Computed values

Within LC-ωPBE-D3(BJ)/SMD//B3LYP-D4, the cleavage of the Si–O bond by aqueous F⁻ in the Si(OSiH3)2F-OSiH3 cluster model of SiO2 (plus 3 explicit H2O, etchant conc. 1 M, proceeding associatively) (remark: this method missed its lab check) is found to have a Gibbs free energy change for forming the third intermediate (adduct) from the isolated reactants at 25 °C of 64.9 kJ mol⁻¹, a Gibbs free energy of the fourth transition state (Si-O bond cleavage) relative to the separated reactants at 25 °C of 68.5 kJ mol⁻¹ and a G(product complex) − G(separated reactants) at 25 °C of 23.9 kJ mol⁻¹. H2PO4⁻-mediated Ti–O bond scission in the TiO2 model cluster Ti(OH)3-OTi(OH)3 in water (with 3 extra explicit water molecules and 1 M etchant, route where the new group first attaches to the metal) was studied in PBE0-D3(BJ)/SMD//B3LYP-D4 (remark: this method missed its lab check; includes the metal's uptake of water; the metal may hold too few waters; forms with a further bridge, which can be much lower, were left out), where its Gibbs free energy of the third intermediate (bond intact, new non-water ligand on the metal) relative to the separated reactants at 25 °C equals -16.7 kJ mol⁻¹, its Gibbs free energy of the fourth transition state (Ti-O bond cleavage) relative to the separated reactants at 25 °C equals 6.2 kJ mol⁻¹, its Gibbs energy of the fourth intermediate relative to the separated reactants (with the bond whole and a new group other than water on the metal, 25 °C) equals 0.1 kJ/mol, its relative free energy ΔG of the Ti–O bond-breaking transition state TS5 at 25 °C (separated reactants taken as zero) equals 1.5 kJ mol⁻¹ and its G(product complex) − G(separated reactants) at 25 °C equals -10.1 kJ mol⁻¹. Within ωB97M-V/SMD//B3LYP-D4, Si nitride Si-N bond cleavage by HF2⁻ (Si(OH)3-NHSiF3 cluster, aqueous phase) (plus 3 explicit H2O, etchant conc. 1 M, proceeding associatively) (remark: this method missed its lab check) is found to have a Gibbs free energy change for forming the third intermediate (adduct) from the isolated reactants at 25 °C of 13.3 kJ mol⁻¹, a Gibbs free energy of the fourth transition state (Si-N bond cleavage) relative to the separated reactants at 25 °C of 14.6 kJ mol⁻¹ and a G(product complex) − G(separated reactants) at 25 °C of -21.1 kJ mol⁻¹. the aqueous cleavage of the Si-N bond of SiF3-NHSiH3 (a cluster model of silicon nitride) by H2PO4⁻ (3 further explicit waters, etchant at 1 mol/L, associative path) was studied in r2SCAN-D4/SMD//B3LYP-D4 (remark: this method missed its lab check), where its Gibbs free energy change for forming the third intermediate (adduct) from the isolated reactants at 25 °C equals -49.4 kJ mol⁻¹, its Gibbs free energy of the fourth transition state (Si-N bond cleavage) relative to the separated reactants at 25 °C equals -14.6 kJ mol⁻¹ and its G(product complex) − G(separated reactants) at 25 °C equals -56.1 kJ mol⁻¹. Within LC-ωPBE-D3(BJ)/SMD//B3LYP-D4, hydrolysis of the Si–O bond in the SiO2 cluster model Si(OH)F2-OSi(OH)3 by H2O in aqueous solution (microsolvated by 3 additional waters, in pure water, associative channel) (remark: this method missed its lab check) is found to have a Gibbs free energy change for forming the third intermediate (adduct) from the isolated reactants at 25 °C of 33.7 kJ mol⁻¹, a Gibbs free energy of the fourth transition state (Si-O bond cleavage) relative to the separated reactants at 25 °C of 40.3 kJ mol⁻¹ and a G(product complex) − G(separated reactants) at 25 °C of 13.8 kJ mol⁻¹. Within ωB97M-V/C-PCM//B3LYP-D4, Si–N bond cleavage by H3PO4 together with H3O⁺ in the silicon nitride cluster model Si(NH2)2(OH)-NHSiH3 in aqueous solution (associative mechanism, 3 additional explicit waters, preformed etchant complex at 1 mol/L) (remark: this method missed its lab check) is found to have a Gibbs free energy change for forming the third intermediate (adduct) from the isolated reactants at 25 °C of -82.4 kJ mol⁻¹ and a G(product complex) − G(separated reactants) at 25 °C of -140.0 kJ mol⁻¹. Si–N bond cleavage by F⁻ in the silicon nitride cluster model Si(NHSiH3)F2-NHSiH3 in aqueous solution (plus 3 explicit H2O, etchant conc. 1 M, proceeding associatively) was studied in LC-ωPBE-D3(BJ)/SMD//B3LYP-D4 (remark: this method missed its lab check), where its Gibbs free energy change for forming the third intermediate (adduct) from the isolated reactants at 25 °C equals 10.8 kJ mol⁻¹, its Gibbs free energy of the fourth transition state (Si-N bond cleavage) relative to the separated reactants at 25 °C equals 20.5 kJ mol⁻¹ and its G(product complex) − G(separated reactants) at 25 °C equals -22.8 kJ mol⁻¹. the aqueous cleavage of the In-As bond of In(OH)2(H2O)-AsH2 (a cluster model of InAs) by HF2⁻ (3 further explicit waters, etchant at 1 mol/L, a path on which the metal first binds the new group) was studied in PBE0-D3(BJ)/SMD//B3LYP-D4 (remark: this method missed its lab check; includes the metal's uptake of water; the metal may hold too few waters), where its Gibbs free energy of the third intermediate (bond intact, new non-water ligand on the metal) relative to the separated reactants at 25 °C equals 24.1 kJ mol⁻¹, its Gibbs free energy of the fourth transition state (In-As bond cleavage) relative to the separated reactants at 25 °C equals 36.0 kJ mol⁻¹ and its G(product complex) − G(separated reactants) at 25 °C equals 30.9 kJ mol⁻¹. HF2⁻-mediated Zr–O bond scission in the ZrO2 model cluster Zr(OH)3-OZr(OH)3 in water (with 3 extra explicit water molecules and 1 M etchant, route where the new group first attaches to the metal) was studied in LC-ωPBE-D3(BJ)/SMD//B3LYP-D4 (remark: this method missed its lab check; includes the metal's uptake of water; the metal may hold too few waters; forms with a further bridge, which can be much lower, were left out), where its Gibbs free energy of the third intermediate (bond intact, new non-water ligand on the metal) relative to the separated reactants at 25 °C equals -114.4 kJ mol⁻¹, its ΔG(TS4) vs. separated reactants (2 H transfers, 25 °C) equals -74.8 kJ mol⁻¹, its Gibbs energy of the fourth intermediate relative to the separated reactants (with the bond whole and a new group other than water on the metal, 25 °C) equals -78.2 kJ/mol, its relative free energy ΔG of the Zr–O bond-breaking transition state TS5 at 25 °C (separated reactants taken as zero) equals -65.9 kJ mol⁻¹ and its G(product complex) − G(separated reactants) at 25 °C equals -96.6 kJ mol⁻¹. Within ωB97M-V/C-PCM//B3LYP-D4, the aqueous cleavage of the Si-O bond of SiF2-O in the ring SiF2O(SiH2O)4 (a cluster model of SiO2) by acid hydrolysis with H3O⁺ (3 further explicit waters, etchant at 1 mol/L, associative path) (remark: this method missed its lab check; probably too high, as the hydronium must stay beside the bond) is found to have a Gibbs free energy change for forming the third intermediate (adduct) from the isolated reactants at 25 °C of 83.2 kJ mol⁻¹, a Gibbs free energy of the fourth transition state (Si-O bond cleavage) relative to the separated reactants at 25 °C of 82.6 kJ mol⁻¹ and a G(product complex) − G(separated reactants) at 25 °C of 64.6 kJ mol⁻¹. the HF-induced splitting of the Si–N bond in a water-solvated silicon nitride cluster (SiF3-NHSi(OH)3) (plus 3 explicit H2O, etchant conc. 1 M, proceeding associatively) was studied in r2SCAN-D4/SMD//B3LYP-D4 (remark: this method missed its lab check), where its Gibbs free energy change for forming the third intermediate (adduct) from the isolated reactants at 25 °C equals -54.2 kJ mol⁻¹, its Gibbs free energy of the fourth transition state (Si-N bond cleavage) relative to the separated reactants at 25 °C equals -25.1 kJ mol⁻¹ and its G(product complex) − G(separated reactants) at 25 °C equals -77.2 kJ mol⁻¹. the aqueous reaction Si(NH2)3-N(SiH3)2 + F⁻ + NH4⁺ (Si–N cleavage, silicon nitride cluster model) (associative mechanism, 3 additional explicit waters, preformed etchant complex at 1 mol/L) was studied in ωB97M-V/SMD//B3LYP-D4 (remark: this method missed its lab check), where its Gibbs free energy change for forming the third intermediate (adduct) from the isolated reactants at 25 °C equals -19.5 kJ mol⁻¹, its Gibbs free energy of the fourth transition state (Si-N bond cleavage) relative to the separated reactants at 25 °C equals 50.4 kJ mol⁻¹ and its G(product complex) − G(separated reactants) at 25 °C equals -41.7 kJ mol⁻¹. Within ωB97M-V/SMD//B3LYP-D4, the aqueous cleavage of the Si-N bond of SiF3-N(SiH3)2 (a cluster model of silicon nitride) by HF (3 further explicit waters, etchant at 1 mol/L, associative path) (remark: this method missed its lab check) is found to have a Gibbs free energy change for forming the third intermediate (adduct) from the isolated reactants at 25 °C of -34.6 kJ mol⁻¹, a Gibbs free energy of the fourth transition state (Si-N bond cleavage) relative to the separated reactants at 25 °C of -18.5 kJ mol⁻¹ and a G(product complex) − G(separated reactants) at 25 °C of -39.6 kJ mol⁻¹. Si–N bond cleavage by F⁻ in the silicon nitride cluster model Si(NH2)2F-NHSiH3 in aqueous solution (plus 6 explicit H2O, etchant conc. 1 M, proceeding associatively) was studied in ωB97M-V/C-PCM//B3LYP-D4 (remark: this method missed its lab check), where its Gibbs free energy change for forming the third intermediate (adduct) from the isolated reactants at 25 °C equals -18.9 kJ mol⁻¹, its ΔG(TS4) vs. separated reactants (2 H transfers, 25 °C) equals 46.4 kJ mol⁻¹, its ΔG for forming the fourth intermediate, an adduct, from the isolated reactants at 25 °C equals 11.4 kJ mol⁻¹, its Gibbs energy of the fifth transition state relative to the separated reactants (Si-F forms and H transfer, 25 °C) equals 52.1 kJ/mol, its free energy of intermediate 5 (adduct) at 25 °C with respect to the separated reactants equals 5.9 kJ mol⁻¹ and its ΔG(INT6) vs. separated reactants (adduct, 25 °C) equals 14.5 kJ mol⁻¹. the H2SO4-induced splitting of the Si–N bond in a water-solvated silicon nitride cluster (Si(NH2)2(OH)-NHSiH3) (associative mechanism, 3 additional explicit waters, preformed etchant complex at 1 mol/L) was studied in r2SCAN-D4/SMD//B3LYP-D4 (remark: this method missed its lab check), where its Gibbs free energy change for forming the third intermediate (adduct) from the isolated reactants at 25 °C equals -90.9 kJ mol⁻¹, its ΔG for forming the fourth intermediate, an adduct, from the isolated reactants at 25 °C equals -77.9 kJ mol⁻¹, its Gibbs energy of the fifth transition state relative to the separated reactants (Si-O forms, 25 °C) equals -50.2 kJ/mol, its free energy of intermediate 5 (adduct) at 25 °C with respect to the separated reactants equals -100.4 kJ mol⁻¹, its Gibbs free energy of TS6 (Si-N bond cleavage) relative to the separated reactants at 25 °C equals -79.5 kJ mol⁻¹ and its G(product complex) − G(separated reactants) at 25 °C equals -114.9 kJ mol⁻¹. Within LC-ωPBE-D3(BJ)/SMD//B3LYP-D4, Si–O bond cleavage in SiF3-OB(OH)3⁻ (borosilicate glass cluster model) by H3PO4 in aqueous solution (plus 3 explicit H2O, etchant conc. 1 M, proceeding associatively) (remark: this method missed its lab check) is found to have a Gibbs free energy change for forming the third intermediate (adduct) from the isolated reactants at 25 °C of -13.8 kJ mol⁻¹, a ΔG for forming the fourth intermediate, an adduct, from the isolated reactants at 25 °C of 9.2 kJ mol⁻¹, a relative free energy ΔG of the Si–O bond-breaking transition state TS5 at 25 °C (separated reactants taken as zero) of 13.6 kJ mol⁻¹ and a G(product complex) − G(separated reactants) at 25 °C of -4.4 kJ mol⁻¹. Si nitride Si-N bond cleavage by HF2⁻ (Si(NHSiH3)F2-NHSiH3 cluster, aqueous phase) (plus 3 explicit H2O, etchant conc. 1 M, proceeding associatively) was studied in LC-ωPBE-D3(BJ)/SMD//B3LYP-D4 (remark: this method missed its lab check), where its Gibbs free energy change for forming the third intermediate (adduct) from the isolated reactants at 25 °C equals -22.7 kJ mol⁻¹, its ΔG for forming the fourth intermediate, an adduct, from the isolated reactants at 25 °C equals -26.0 kJ mol⁻¹, its Gibbs free energy of the fourth transition state (Si-N bond cleavage) relative to the separated reactants at 25 °C equals -10.5 kJ mol⁻¹ and its G(product complex) − G(separated reactants) at 25 °C equals -60.0 kJ mol⁻¹. Within PBE0-D3(BJ)/SMD//B3LYP-D4, the rupture of the Si–N linkage of SiF3-N(SiH3)2, a molecular model of silicon nitride, by HF together with H3PO4 in aqueous medium (associative mechanism, 3 additional explicit waters, preformed etchant complex at 1 mol/L) (remark: this method missed its lab check) is found to have a Gibbs free energy change for forming the third intermediate (adduct) from the isolated reactants at 25 °C of -10.6 kJ mol⁻¹, a Gibbs free energy of the fourth transition state (Si-N bond cleavage) relative to the separated reactants at 25 °C of -0.9 kJ mol⁻¹ and a G(product complex) − G(separated reactants) at 25 °C of -30.6 kJ mol⁻¹.